LDA predicts that the (112̄0) InGaNAs surface (R3m, rhombohedral) (5.6 Å thick) (remark: doubtful: it includes the strain energy of another functional's geometry) has a specific surface energy of 0.63 J/m2.
SevenNet-0 (machine-learned potential) gives the (0001) V₃Ru₂Fe₂ surface (R3̄m, rhombohedral) (5.9 Å thick) a specific surface energy of 2.66 J/m2.
SevenNet-0 (machine-learned potential) predicts that the (112̄0) TiNb₃CN₃ surface (R3m, rhombohedral) (6.2 Å thick) has a specific surface energy of 1.89 J/m2.
PBEsol predicts that the (010) Sc₃Hf₂NbN₆ surface (C2/m, monoclinic) (14.1 Å thick) has a specific surface energy of 3.04 J/m2.
rev-vdW-DF2 predicts that the (110) surface of MoMnFeAl (F-43m) (8.2 Å film) (remark: doubtful: it includes the strain energy of another functional's geometry) has a specific surface energy of 2.87 J/m2.
HSE06 gives the (100) In₂Ga₃P₅ surface (I4̄m2, tetragonal) (4.0 Å thick) a specific surface energy of 0.59 J/m2.
PBEsol gives the (110) NaCl-type CeN surface (7.1 Å thick) a specific surface energy of 1.78 J/m2.
r²SCAN gives the (001) Hf₂Sn surface (I4/mmm, tetragonal) (14.4 Å thick) a specific surface energy of 2.81 J/m2.
r²SCAN gives the (101) Ti₂Co₂Pd surface (P4/mbm, tetragonal) (9.3 Å thick) a specific surface energy of 2.32 J/m2.
r²SCAN predicts that the (110) HfZr₅In₄ surface (P4/mmm, tetragonal) (6.6 Å thick) has a specific surface energy of 1.47 J/m2.
r²SCAN predicts that the (110) Co₃Cu₂Al₈ surface (Cmmm, orthorhombic) (13.1 Å thick) has a specific surface energy of 1.55 J/m2.
HISS predicts that the (001) SrAgVTe₃ surface (P2₁/m, monoclinic) (9.4 Å thick) (remark: doubtful: it includes the strain energy of another functional's geometry) has a specific surface energy of 0.22 J/m2.
rev-vdW-DF2 predicts that the (010) surface of VMo4 (C2/m) (8.7 Å film) (remark: doubtful: it includes the strain energy of another functional's geometry) has a specific surface energy of 3.19 J/m2.
PBEsol predicts that the (010) Ga₂Al₃As₅ surface (Cm, monoclinic) (8.0 Å thick) has a specific surface energy of 0.75 J/m2.
N12 gives the (001) Y₆Rh₅Ga surface (Immm, orthorhombic) (14.5 Å thick) (remark: doubtful: it includes the strain energy of another functional's geometry) a specific surface energy of 1.37 J/m2.
PBEsol gives the (112̄0) Ta₂Nb₂CN surface (P3m1, trigonal) (7.8 Å thick) a specific surface energy of 3.31 J/m2.
r²SCAN predicts that the (110) NbIr₅Ga₄ surface (P4/mmm, tetragonal) (6.2 Å thick) has a specific surface energy of 1.96 J/m2.
HSE06 gives the (110) Y₅PdIn₄ surface (P4/mmm, tetragonal) (9.9 Å thick) (remark: doubtful: it includes the strain energy of another functional's geometry) a specific surface energy of 0.95 J/m2.
PBEsol predicts that the (100) surface of La3GeN (P4/mbm) (7.0 Å film) has a specific surface energy of 0.79 J/m2.
r²SCAN gives the (110) Pd₃Zn₂O₈ surface (C2/m, monoclinic) (10.0 Å thick) a specific surface energy of 1.39 J/m2.
PBEsol predicts that the (001) Zr₆NO₂ surface (Pnnm, orthorhombic) (9.7 Å thick) has a specific surface energy of 1.91 J/m2.
PBEsol gives the (110) rock-salt PbPo surface (9.3 Å thick) a specific surface energy of 0.29 J/m2.
HSEsol predicts that the (100) Pd₄Ag₃Ga surface (I4/mmm, tetragonal) (8.3 Å thick) (remark: doubtful: it includes the strain energy of another functional's geometry) has a specific surface energy of 1.30 J/m2.
LDA gives the (001) surface of cubic CaZrF6 (Fm-3m) (4.3 Å film) a specific surface energy of 0.49 J/m2.
HSE06 gives the (010) InSn₅ surface (Cmmm, orthorhombic) (14.4 Å thick) (remark: doubtful: it includes the strain energy of another functional's geometry) a specific surface energy of 0.39 J/m2.
LDA predicts that the (0001) Ru₂Co surface (P3̄m1, trigonal) (12.6 Å thick) (remark: doubtful) has a specific surface energy of 2.95 J/m2.
r²SCAN predicts that the (101̄0) Mg₂Tl surface (P6̄2m, hexagonal) (7.0 Å thick) has a specific surface energy of 0.62 J/m2.
PET-OMat-S (machine-learned potential) gives the (101̄0) Pd₆Ge₂S surface (P6̄2m, hexagonal) (12.0 Å thick) a specific surface energy of 1.18 J/m2.
LDA predicts that the (101) surface of TiRu3Al2 (P4/mmm) (11.4 Å film) (remark: doubtful: it includes the strain energy of another functional's geometry) has a specific surface energy of 3.08 J/m2.
HISS predicts that the (110) surface of Sn2Zr3Se8 (C2/m) (20.0 Å film) (remark: doubtful: it includes the strain energy of another functional's geometry) has a specific surface energy of 0.38 J/m2.
BEEF-vdW gives the (112̄0) Y₂CuAl₃ surface (P3m1, trigonal) (8.9 Å thick) (remark: doubtful: it includes the strain energy of another functional's geometry) a specific surface energy of 1.41 J/m2.
r²SCAN predicts that the (110) HfZrCSi surface (P4/mmm, tetragonal) (7.5 Å thick) has a specific surface energy of 1.05 J/m2.